Calculated properties

We ran DFT-PBEsol on As1 K1 Zn1 (space group P6₃mc) and found that its theoretical density is 3.474 g/cm³, its mean nearest-neighbour distance is 2.712 Å, its a-axis lattice constant is 4.206 Å, its lattice parameter c is 11.19 Å and its average distance from the Zn site to its 3 nearest neighbors is 2.435 Å. We ran PBE+D3(BJ) on As1 Sb1 Se2 Te1 (space group R3m) and found that its theoretical density is 6.229 g/cm³, its mean nearest-neighbour distance is 2.780 Å, its a-axis lattice constant is 3.984 Å, its lattice parameter c is 28.06 Å and its average distance from the As site to its 6 nearest neighbors is 2.811 Å. We ran DFT-PBEsol on Ba2 Hf1 S6 V1 (space group P3̄m1) and found that its theoretical density is 5.133 g/cm³, its mean nearest-neighbour distance is 2.584 Å, its a-axis lattice constant is 6.710 Å, its lattice parameter c is 5.778 Å and its average distance from the Hf site to its 6 nearest neighbors is 2.502 Å. We ran DFT-PBEsol on ordered ScSbSe₀.₅S₀.₅Te₂ (space group Imm2) and found that its theoretical density is 5.893 g/cm³, its mean nearest-neighbour distance is 2.858 Å, its a-axis lattice constant is 4.056 Å, its b-axis lattice constant is 5.960 Å, its lattice parameter c is 22.26 Å and its average distance from the Sc site to its 6 nearest neighbors is 2.939 Å. When CrAuZn2 (space group P4/mmm) is calculated with DFT-PBEsol (remark: not the ground state), the theoretical density is 10.79 g/cm³, the mean nearest-neighbour distance is 2.662 Å, the a-axis lattice constant is 3.194 Å, the lattice parameter c is 5.729 Å and the average distance from the Cr site to its 12 nearest neighbors is 2.776 Å. We ran DFT-PBE on CoIr2Si6 (space group I4/mmm) and found that its theoretical density is 7.699 g/cm³, its mean nearest-neighbour distance is 2.400 Å, its a-axis lattice constant is 3.892 Å, its lattice parameter c is 17.42 Å and its average distance from the Ir site to its 8 nearest neighbors is 2.474 Å. When Hf2 O10 Ta3 (space group C2/m) is calculated with DFT-PBEsol, the theoretical density is 11.42 g/cm³, the mean nearest-neighbour distance is 2.110 Å, the a-axis lattice constant is 11.11 Å, the b-axis lattice constant is 4.969 Å, the lattice parameter c is 7.841 Å and the angle β between the conventional lattice vectors a and c is 134.6 °. We ran DFT-PBEsol on C1 Mo2 N2 Zr1 (space group I4/mmm) and found that its theoretical density is 8.334 g/cm³, its mean nearest-neighbour distance is 2.123 Å, its a-axis lattice constant is 3.146 Å, its lattice parameter c is 13.01 Å and its average distance from the Mo site to its 6 nearest neighbors is 2.196 Å.